Ti substituting for Sc at the Σ5 (310)[001] symmetric tilt grain boundary in L12 Al3Sc, 0.95 solute atoms per nm²
functional: r2SCAN meta-GGA
remark: not checked against measurements
E_seg at the most stable site vs. the same site type in bulk Al3Sc (negative if bound): -0.25 eV